KAlBr4 [Pnna, No. 52] was studied in r²SCAN+rVV10, where its average on-site harmonic force constant for potassium equals 26 N/m, its average on-site harmonic force constant for aluminum equals 211 N/m and its average on-site harmonic force constant for bromine equals 75 N/m.

La2CoGeO6 [P21/c, No. 14] was studied in r²SCAN+U, where its r.m.s. amplitude of vibration of lanthanum parallel to the a axis at 298 K equals 0.070 Å, its root mean square displacement (RMSD) of La along the crystallographic b axis at 298 K equals 0.074 Å, its rms displacement of La along c at 298 K equals 0.070 Å, its r.m.s. amplitude of vibration of cobalt parallel to the a axis at 298 K equals 0.064 Å, its root mean square displacement (RMSD) of Co along the crystallographic b axis at 298 K equals 0.066 Å and its rms displacement of Co along c at 298 K equals 0.066 Å.